DFT results

Task: estimate the MACE-MPA-0 (machine-learned potential) result for Cr3B4 in #71.
Answer: ΔHf -0.47 eV per atom
When it is measured, the formation enthalpy is -281.2 kJ/mol (orthorhombic, 298 K).

Q: What does PBEsol give for Sn_i× in Sn2Zn3CdO8 in #44 (28-site supercell)?
A: The largest atomic shift in the host crystal is 1.728 Å.

Q: What does PET-OMat-S (machine-learned potential) give for a neutral Si vacancy in SiGe in P3m1 (36-atom cell, Si-rich)?
A: The energy of formation is 2.64 eV.

Q: What does HSE06@PBE give for Mg2CdPbF8 in I4/mmm?
A: The calculated band gap is 5.20 eV.

Task: estimate the PBE result for a (110)-oriented surface of FeAl (iron monoaluminide) in #221 (10.2 Å thick).
Answer: γ_surf 1.89 J/m2

Q: What does WC give for a (11-20)-oriented surface of ZnGePAs in #160 (8.0 Å thick) (remark: doubtful: it includes the strain energy of another functional's geometry)?
A: The γ_surf is 0.58 J/m2.

Task: estimate the r2SCAN result for Zr2SnBaO6 in #25.
Answer: calculated band gap 3.22 eV

Q: What does PBEsol give for a (311)-oriented surface of antifluorite magnesium germanide in #225 (17.3 Å thick)?
A: The work function Φ is 3.85 eV.

Task: estimate the PBEsol result for vanadium incorporated on the Zr sublattice (site 2 of 2) in TaZrC2 in #164 (1/9 substitution).
Answer: lattice parameter a 3.198 Å, lattice parameter c 15.67 Å, average distance from the impurity site to the 6 nearest atoms 2.208 Å and atomic volume change ΔΩ/Ω0 -1.739 %

Q: What does PBE give for a sheet of HfZrPt2Se8?
A: The ΔHf is -0.81 eV per atom.

Q: What does MS2 give for a (100)-oriented surface of SnHfO4 in #65 (16.9 Å thick)?
A: The VBM depth below vacuum is 7.47 eV.

Task: estimate the PBE+D3 result for V_Ga× in a sheet of GaInS2 (36-site supercell) (remark: doubtful).
Answer: work function Φ 6.01 eV

Task: estimate the PBEsol result for Sn2Au7Rb4 in #166.
Answer: calculated band gap 0.00 eV

Q: What does PBEsol give for an atomically thin sheet of HfSeTe (in-plane strain εxx = εyy = +2%)?
A: The work function Φ is 4.78 eV.

Q: What does PBE give for Hg_Ga (site 2 of 2) in AlGa2N3 in #156 (1/8 substitution)?
A: The M_tot per cell is 0.999 Bohr magnetons and the largest atomic spin magnetic moment is 0.206 Bohr magnetons.

Q: What does PBEsol give for Zn_Mg in MgLi7 in #187 (1/6 substitution)?
A: The substitutional energy is -0.08 eV.

Q: What does PBEsol give for an atomically thin sheet of Zr4S4Te3Se?
A: The avg. NN distance rNN is 2.636 Å, the separation of the outermost nuclei along the surface normal is 3.283 Å, the lattice parameter a is 7.464 Å, the average distance from Se to its 3 nearest neighbors is 2.682 Å and the average distance from Te to its 3 nearest neighbors is 2.909 Å.

Q: What does MACE-MPA-0 (machine-learned potential) give for Ge_Sb× (site 2 of 2) in a sheet of GeSb2Se4 (28-atom supercell, referenced to the pure elements) (remark: doubtful: it includes the strain energy of another functional's geometry)?
A: The energy of formation is -0.12 eV.

Task: estimate the rev-vdW-DF2 result for PdPtSTe in R3m.
Answer: N(E) within ~0.2 eV of EF 0.579 states/eV per atom and average electron speed at the Fermi level 6.048 10⁵ m/s

Q: What does PBE+D3(BJ) give for an atomically thin sheet of CdCl2-type cadmium(II) bromide (1L)?
A: The VBM depth below vacuum is 7.19 eV.

Q: What does LDA give for Bi_Sn (site 2 of 2) in Sn2ReMoS8 in #25 (1/4 substitution)?
A: The N(E) within ~0.4 eV of EF is 0.380 states/eV per atom.

Task: estimate the r2SCAN result for the (001) surface of Sr in Im-3m (16.3 Å film) (remark: doubtful).
Answer: N(E) within ~0.2 eV of EF 1.690 states/eV per atom

Task: estimate the r2SCAN result for a (001)-oriented surface of CaGe in #63 (3.9 Å thick).
Answer: N(E) within ~0.2 eV of EF 1.090 states/eV per atom

Q: What does PBEsol give for TaTiCN in #160?
A: The N(E) within ~0.2 eV of EF is 0.326 states/eV per atom and the average electron speed at the Fermi level is 6.848 10⁵ m/s.

Task: estimate the PBEsol result for Ge2SnSiO8 in P1.
Answer: ΔH_mix relative to GeSiO4 (C2) and GeSnO4 (C2) -2.735 meV atom⁻¹

Q: What does PBEsol give for AgCoGe2 in #26?
A: The N(E) within ~0.4 eV of EF is 0.454 states/eV per atom.

Task: estimate the RPBE result for a (11-20)-oriented surface of NaFeO2 (sodium ferrite) in #166 (8.6 Å thick).
Answer: magnetic moment per atom 0.47 μB/atom

Task: estimate the PBE result for a (0001)-oriented surface of Al3Cu2 in #164 (5.1 Å thick) (remark: doubtful: the k-mesh, or the interpolation on it, may be too coarse).
Answer: N(E) within ~0.2 eV of EF 0.354 states/eV per atom

Task: estimate the PBEsol result for the (10-10) surface of AuCu3Sn4 in P-3m1 (10.8 Å film).
Answer: γ_surf 0.89 J/m2

Q: What does LDA give for a (11-20)-oriented surface of YAlO3 in #156 (8.3 Å thick)?
A: The γ_surf is 1.16 J/m2.

Q: What does SevenNet-l3i5+D3(BJ) (machine-learned potential) give for SnTiSrBaO6 in #82?
A: The atomic volume is 13.2 A^3/atom.

Task: estimate the r2SCAN result for AlB2-type HfB2 in P6/mmm.
Answer: N(E) within ~0.4 eV of EF 0.086 states/eV per atom